[G₀W₀@r²SCAN] KB5C [P4/nmm]: smallest direct bandgap in single-shot GW (G₀W₀) with spin–orbit effects = 2.16 eV, smallest vertical gap minus band gap by single-shot GW including spin-orbit effects = 0.04 eV
[G₀W₀@r²SCAN (with r²SCAN's spin-orbit coupling added)] AlGeSe [R-3m]: smallest direct bandgap in single-shot GW (G₀W₀) with spin–orbit effects = 1.30 eV, smallest vertical gap minus band gap by single-shot GW including spin-orbit effects = 0.34 eV
[G₀W₀@r²SCAN (with r²SCAN's spin-orbit coupling added)] BiAl(BO3)2 [R-3c]: smallest direct bandgap in single-shot GW (G₀W₀) with spin–orbit effects = 5.40 eV, smallest vertical gap minus band gap by single-shot GW including spin-orbit effects = 0.02 eV
[G₀W₀@r²SCAN (with r²SCAN's spin-orbit coupling added)] Li3Zn2Be2Al3S10 [I-42d]: smallest direct bandgap in single-shot GW (G₀W₀) with spin–orbit effects = 5.14 eV, smallest vertical gap minus band gap by single-shot GW including spin-orbit effects = 0.00 eV
[G₀W₀@r²SCAN (with r²SCAN's spin-orbit coupling added)] BeIn2SiO6 [C2]: smallest direct bandgap in single-shot GW (G₀W₀) with spin–orbit effects = 4.86 eV, smallest vertical gap minus band gap by single-shot GW including spin-orbit effects = 0.23 eV
[G₀W₀@r²SCAN (with r²SCAN's spin-orbit coupling added)] ordered Hg0.25Cd0.75Te [P-43m]: smallest direct bandgap in single-shot GW (G₀W₀) with spin–orbit effects = 0.96 eV, smallest vertical gap minus band gap by single-shot GW including spin-orbit effects = 0.00 eV
[G₀W₀@r²SCAN (with r²SCAN's spin-orbit coupling added)] ZrGe8Si3Se24 [P1]: smallest direct bandgap in single-shot GW (G₀W₀) with spin–orbit effects = 2.47 eV, smallest vertical gap minus band gap by single-shot GW including spin-orbit effects = 0.10 eV
[G₀W₀@r²SCAN (with r²SCAN's spin-orbit coupling added)] rubidium cadmium arsenide RbCdAs [P4/nmm]: smallest direct bandgap in single-shot GW (G₀W₀) with spin–orbit effects = 0.96 eV, smallest vertical gap minus band gap by single-shot GW including spin-orbit effects = 0.07 eV
[G₀W₀@r²SCAN (with r²SCAN's spin-orbit coupling added)] MgZn2In4Al3SnSbN12 [P1]: smallest direct bandgap in single-shot GW (G₀W₀) with spin–orbit effects = 1.95 eV
[G₀W₀@r²SCAN (with r²SCAN's spin-orbit coupling added)] Mg9PdSi10P20 [P1]: smallest direct bandgap in single-shot GW (G₀W₀) with spin–orbit effects = 1.99 eV, smallest vertical gap minus band gap by single-shot GW including spin-orbit effects = 0.15 eV
[G₀W₀@r²SCAN (with r²SCAN's spin-orbit coupling added)] lithium cadmium aluminum sulfide LiCd2AlS4 [P21]: smallest direct bandgap in single-shot GW (G₀W₀) with spin–orbit effects = 3.49 eV, smallest vertical gap minus band gap by single-shot GW including spin-orbit effects = 0.00 eV
[G₀W₀@r²SCAN (with r²SCAN's spin-orbit coupling added)] ZnGa2SiAs4 [I-42m]: smallest direct bandgap in single-shot GW (G₀W₀) with spin–orbit effects = 1.81 eV, smallest vertical gap minus band gap by single-shot GW including spin-orbit effects = 0.00 eV
[G₀W₀@r²SCAN (with r²SCAN's spin-orbit coupling added)] NbS2Br2 [C2/m]: smallest direct bandgap in single-shot GW (G₀W₀) with spin–orbit effects = 2.83 eV, smallest vertical gap minus band gap by single-shot GW including spin-orbit effects = 0.02 eV
[G₀W₀@r²SCAN (with r²SCAN's spin-orbit coupling added)] ordered WTe0.5Se1.5 [P-3m1]: smallest direct bandgap in single-shot GW (G₀W₀) with spin–orbit effects = 0.82 eV, smallest vertical gap minus band gap by single-shot GW including spin-orbit effects = 0.11 eV
[G₀W₀@r²SCAN (with r²SCAN's spin-orbit coupling added)] Al2Ge5O13 [P-1]: smallest direct bandgap in single-shot GW (G₀W₀) with spin–orbit effects = 5.73 eV
[G₀W₀@r²SCAN (with r²SCAN's spin-orbit coupling added)] magnesium beryllium telluride MgBe2Te3 [Cmc21]: smallest direct bandgap in single-shot GW (G₀W₀) with spin–orbit effects = 3.70 eV, smallest vertical gap minus band gap by single-shot GW including spin-orbit effects = 0.19 eV
[G₀W₀@r²SCAN (with r²SCAN's spin-orbit coupling added)] strontium bismuth oxide Sr2Bi2O7 [Imma]: smallest direct bandgap in single-shot GW (G₀W₀) with spin–orbit effects = 2.12 eV, smallest vertical gap minus band gap by single-shot GW including spin-orbit effects = 0.16 eV
[G₀W₀@r²SCAN (with r²SCAN's spin-orbit coupling added)] LaY2O3(OH)Se [R-3m]: smallest direct bandgap in single-shot GW (G₀W₀) with spin–orbit effects = 4.14 eV, smallest vertical gap minus band gap by single-shot GW including spin-orbit effects = 0.00 eV
[G₀W₀@r²SCAN (with r²SCAN's spin-orbit coupling added)] strontium cadmium sulfide Sr2CdS3 [P2/m]: smallest direct bandgap in single-shot GW (G₀W₀) with spin–orbit effects = 3.70 eV, smallest vertical gap minus band gap by single-shot GW including spin-orbit effects = 0.00 eV
[G₀W₀@r²SCAN] wurtzite MgS [P63mc]: smallest direct bandgap in single-shot GW (G₀W₀) with spin–orbit effects = 5.56 eV, smallest vertical gap minus band gap by single-shot GW including spin-orbit effects = 0.00 eV
[G₀W₀@r²SCAN (with r²SCAN's spin-orbit coupling added)] AgIn2AlSb2Te2 [P-4m2]: smallest direct bandgap in single-shot GW (G₀W₀) with spin–orbit effects = 0.69 eV, smallest vertical gap minus band gap by single-shot GW including spin-orbit effects = 0.00 eV
[G₀W₀@r²SCAN (with r²SCAN's spin-orbit coupling added)] Hg2SiO4 [Fddd]: smallest direct bandgap in single-shot GW (G₀W₀) with spin–orbit effects = 3.63 eV, smallest vertical gap minus band gap by single-shot GW including spin-orbit effects = 0.00 eV
[G₀W₀@r²SCAN (with r²SCAN's spin-orbit coupling added)] RbLiO [P4/nmm]: smallest direct bandgap in single-shot GW (G₀W₀) with spin–orbit effects = 4.12 eV, smallest vertical gap minus band gap by single-shot GW including spin-orbit effects = 0.00 eV
[G₀W₀@r²SCAN (with r²SCAN's spin-orbit coupling added)] indium gallium oxide InGaO3 [Pna21]: smallest direct bandgap in single-shot GW (G₀W₀) with spin–orbit effects = 3.80 eV, smallest vertical gap minus band gap by single-shot GW including spin-orbit effects = 0.00 eV